monoclinic Rb2PbPuSe4 (No. 10); HSE06; theoretical band gap E_g: 0.75 eV
K2Mn(SeO4)2·2H2O (P-1); HSE06; theoretical band gap E_g: 4.22 eV
cubic Cu2ZnO4 (No. 227); HSE06; theoretical band gap E_g: 1.61 eV
cubic SrCaAuSb (No. 216); HSE06; theoretical band gap E_g: 0.72 eV
rhombohedral Hf2ZrZn9 (No. 166); r²SCAN; theoretical band gap E_g: 0.00 eV
weberite-type La3TaO7; HSE06; theoretical band gap E_g: 5.03 eV; vs experiment: band gap 4.6 eV (orthorhombic weberite)
monoclinic TlCuAsCl6 (No. 5); HSE06; theoretical band gap E_g: 1.99 eV
monoclinic Tl2AcPu3O12 (No. 12); r²SCAN+U; theoretical band gap E_g: 1.42 eV
C14H14CdCl2N2O (P-1); HSE06; theoretical band gap E_g: 2.73 eV
orthorhombic OF2 (No. 62); HSE06; theoretical band gap E_g: 5.54 eV
monoclinic Ca2NbMoO6 (No. 12); HSE06; theoretical band gap E_g: 1.85 eV
RbAcNb2O7 (P4/mmm); HSE06; theoretical band gap E_g: 3.10 eV